DFT results

Compound, Space group, System, Functional, Remark, Result
hydroxylated α-cristobalite SiO2(101) with 4.9 single silanols per nm², -, "reaction O-H* + Cu(dmap)2 → O-Cu(dmap)* + Hdmap (first ligand exchange; dmap = 1-dimethylamino-2-propoxo), 1.63 nm² cell", rev-vdW-DF2//r2SCAN+rVV10, not checked against measurements, "adsorption energy before reaction (negative if bound) -1.76 eV; reaction energy (from the separated reactants to the separated products) -0.23 eV; reaction energy (from the separated reactants to the separated products, at the best site found) -0.50 eV; reaction energy (from the separated reactants to the adsorbed products, before desorption) -1.63 eV; desorption energy of the gaseous product 1.40 eV"
amorphous In-Ga-Zn-O (In:Ga:Zn = 4:2:3), -, "O atom (bonded to 2 In, 1 Ga and 1 Zn; 3.57 Å from the defect) at interstitial H (charge -1; as a hydroxyl; nearest metals In at 2.4 Å, In at 2.5 Å, Ga at 2.9 Å, Ga at 2.9 Å and In at 3.1 Å)", r²SCAN, "not checked against measurements; a learned potential made the glass; it may ionize in a larger cell; metals trap two of the electrons, and in HSE06 such forms are almost never as stable as charge +1; includes a lasting rearrangement of the glass; without the cell's charged background, about 0.2 eV higher per unit of positive charge; with the core hole its sign may differ", initial-state O 1s binding-energy shift (relative to its element's mean in the defect-free film) 0.27 eV; initial-state O 1s binding-energy shift (relative to the same atom without the defect) 0.15 eV
gas-phase dissociation Fe(CO)4(CNMe) → Fe(CO)4 + CNMe, -, CNMe: methyl isocyanide, ωB97M-V//ωB97X-D3(BJ), not checked against measurements; the double hybrid and the other functionals disagree; a ground state's spin is unsure, bond dissociation energy at 0 K 1.57 eV
gaseous Hf(OtBu)3⁻, -, "singlet, anion of: tris(tert-butoxo)hafnium", ωB97X-D3(BJ), -, zero-point energy 10.216 eV
cleavage of AlH(CH3)I* into AlHI* and CH3* on γ-TiAl(110) terminated by Al, -, -, optB88-vdW//rev-vdW-DF2, this method puts whole depositions too far uphill, reaction energy (each species adsorbed separately) 0.35 eV
restructured a-InGaZnO4 with OH groups after adsorption of 5.2 HCl molecules per nm², -, 1.16 nm² cell, r2SCAN+rVV10, "a rebuilt layer, which a real surface needn't reach; from a provisional projection; one patch of a glass that a learned potential made", "mean ICOHP of the intact back bonds to Ga, In, Zn before the modification (surface O bonded to 1 H of the added atoms) -4.76 eV; mean ICOHP of the intact back bonds to Ga, In, Zn after the modification (surface O bonded to 1 H of the added atoms) -3.37 eV"
single Cu adatom at a triangular-microfacet step edge (B step) on the (111) face of Rh, -, -, transition-state theory on r2SCAN+rVV10 with PBEsol's prefactor, this method missed its lab check on barriers; the slab's magnetism may be an artefact, rate per path of descending the step by a hop (25 °C) 690 s⁻¹; rate per path of descending the step by a hop (100 °C) 55000 s⁻¹; rate per path of descending the step by a hop (250 °C) 8.1e+06 s⁻¹; rate per path of descending the step by a hop (400 °C) 1.3e+08 s⁻¹
monoclinic (P21/c) Hf0.5Zr0.5O2 with Mg on 3.12% of the cation sites and compensating vacancies on 1.56% of the O sites, -, "clamped to the polar phase's (001) plane at -2% biaxial strain, in its own lowest orientation, one quasi-random Zr16Hf15MgO63 cell", HSE06 on r2SCAN+rVV10 geometries, not checked against measurements, energy relative to the polar Pca21 film -49.1 meV per formula unit
cubic Mo, No. 229, "in shear on (112) along [11-1], other stresses relaxed", RPBE, not checked against measurements; in r2SCAN an instability sets in before the peak, engineering shear strain at the peak stress 35 %
gaseous InBr3(CO), -, name: tribromo(carbonyl)indium, binary-encounter-Bethe (BEB) theory on Hartree-Fock orbitals with an ωB97M-V threshold, not checked against measurements, total electron-impact ionization cross section at 100 eV 16.9 Å²; total electron-impact ionization cross section at 200 eV 13.2 Å²; total electron-impact ionization cross section at 500 eV 7.77 Å²; total electron-impact ionization cross section at 1000 eV 4.73 Å²
adsorbate cyclo[CCCHCHCH] on an Al3Sc(111) slab with Al and Sc both in the terminating layer, -, -, rev-vdW-DF2, this method missed its lab check, formation energy (against CH4(g) and H2(g)) 5.21 eV
the gas-phase ligand exchange GeH4 + SiH3N(CH3)2 → GeH3N(CH3)2 + SiH4, -, -, transition-state theory with Eckart tunneling on CCSD(T)//ωB97X-D3(BJ), "not checked against measurements; its basis overbinds saddles with such heavy atoms, so the barrier is probably too low", "log10 of the rate constant in cm³ molecule⁻¹ s⁻¹ (100 °C, high-pressure limit) -34.1; log10 of the rate constant in cm³ molecule⁻¹ s⁻¹ (200 °C, high-pressure limit) -29.8; log10 of the rate constant in cm³ molecule⁻¹ s⁻¹ (300 °C, high-pressure limit) -27.0; log10 of the rate constant in cm³ molecule⁻¹ s⁻¹ (400 °C, high-pressure limit) -25.0"
a 2-atom Pt cluster on bare β-Si3N4(0001), -, "lowest form found, unreacted with the surface", rev-vdW-DF2, "the same calculation in r2SCAN+rVV10 missed its lab check; the program warned about an electronic state; a cluster changed between flat and heaped in this method; the surface is metastable, as it has a lower form", binding energy per atom against free atoms (positive if bound) 5.72 eV
PtSi, Pnma, "free-standing 0.54 nm thick (010) film, 3 atomic layers", PBEsol on rescaled r2SCAN geometries, not checked against measurements, excess energy over the bulk crystal (0 K) 0.583 eV/atom; excess energy per nominal surface area (0 K) 1.69 J/m²
gaseous CoMe(CO), -, name: carbonyl(methyl)cobalt, r2SCAN-D4//ωB97X-D3(BJ), not checked against measurements, vertical ionization energy 8.61 eV; adiabatic ionization energy 8.11 eV; vertical electron affinity 1.09 eV
β-Ga2O3 (space group C2/m) doped with 3.2×10²¹ cm⁻³ Hf (8.33% substitution on the Ga sublattice), -, "periodic array of neutral dopants, site beside 6 O, at the undoped r2SCAN lattice, no spin-orbit coupling", r²SCAN, the same calculation in HSE06 missed its lab check, optical effective mass along a (undoped host with as many electrons in rigid bands) 0.625 m_e; optical effective mass along b (undoped host with as many electrons in rigid bands) 0.583 m_e; optical effective mass normal to a and b (undoped host with as many electrons in rigid bands) 0.574 m_e
fully strained (unrelaxed in-plane) epitaxial Ni layer on Pd(111), -, -, RPBE, the same calculation in r2SCAN+rVV10 missed its lab check on wetting; the slab's magnetism may be an artefact, "energy per atom to add monolayer 1 from the unstrained bulk metal (negative if it wets) 0.44 eV; energy per atom to add monolayer 2 from the unstrained bulk metal 0.13 eV; energy per atom to add monolayer 3 from the unstrained bulk metal 0.28 eV; change in surface energy from the first monolayer, against the bulk metal 1.03 J/m²; binding energy per atom of the first monolayer against free atoms (positive if bound) 3.69 eV; energy per atom to bury the first monolayer under the substrate's top layer -0.44 eV"
"Si0.5Ge0.5(100), with OH on each dimer's Si and H on its Ge, on alternate sides of the row", -, "band of the bend of OH bonded to Si (mixed with the motion of the slab's own bonds; Si-O stretch of OH bonded to Si; 3 modes per cell), 1.2 nm² cell", GGA-PBEsol, not checked against measurements; one random arrangement of the alloy, "infrared intensity (per cell, field normal to the surface) 6.6 km/mol"
gaseous W(C2Me2)(CO)5, -, C2Me2: 2-butyne, ωB97M-V//PBE0-D3(BJ), -, ground-state spin multiplicity 1
the Σ77 (8-23)[11-2] symmetric tilt grain boundary in CsCl-type RhAl, -, -, RPBE, not checked against measurements, work of separation 2.64 J/m²
gaseous CMe4⁺, -, "doublet, cation of: neopentane", ωB97X-D3(BJ), -, zero-point energy 4.222 eV
gaseous Co(CO), -, name: carbonylcobalt, ωB97M-V//ωB97X-D3(BJ), spin-contaminated, change in the cation's energy on relaxing from the neutral's geometry -0.31 eV; change in the anion's energy on relaxing from the neutral's geometry -0.02 eV
4H-SiC(0001):H (1 H per top Si), -, "etch step (*C)3SiH + HF(g) → (*C)2SiHF + *CH (HF breaking the Si-C back bond), 0.98 nm² cell", r2SCAN+rVV10, on the hexagonally stacked one of this polytype's two terraces, zero-point correction to the activation barrier (from the adsorbed state) -0.03 eV; zero-point correction to the transition-state energy (relative to the separated reactants) -0.02 eV; zero-point correction to the adsorption energy before reaction 0.01 eV; zero-point correction to the reaction energy (from the separated reactants to the product) 0.13 eV
polar Pca2₁ phase of Hf0.5Zr0.5O2 with 6.25 cat.% Si, -, "clamped to the polar phase's (111) plane at -2% biaxial strain, in its own lowest orientation, one quasi-random Hf15Zr15Si2O64 cell", r2SCAN+rVV10, -, effective coordination number of Si 5.2; mean bond length of Si 1.787 Å; effective coordination number of Hf 6.3; mean bond length of Hf 2.101 Å; effective coordination number of Zr 6.5; mean bond length of Zr 2.123 Å